Simulation summary

* orthorhombic MgZnO₂ (space group No. 26), +3% uniaxial strain along [100]: r2SCAN meta-GGA largest Mg–ligand distance in the first coordination shell 1.983 angstrom, average transverse strain -1.157 %
* monoclinic Mg₃Be₃Zn₂S₈ (space group No. 12), at 8 GPa: DFT (PBE) largest Mg–ligand distance in the first coordination shell 3.299 angstrom, ΔV/V -17.19 %